Calculations on one impact of a neutral 25 eV Ar atom on Si(111) with one chemisorbed chlorine atom on every atop site (incident along the normal, on a line that passes 1.72 Å from Cl 2.1 Å above the top and 1.72 Å from Si at the top, slab at 0 K, depths below the host's highest atom, negative above it) with r²SCAN molecular dynamics (remark: one trajectory, not a mean) yield a potential energy change ΔV at 210.6 fs along the trajectory of 11.55 eV, a potential energy change ΔV at 252.2 fs along the trajectory of 10.56 eV and a potential energy change ΔV at 672.5 fs along the trajectory of 4.78 eV.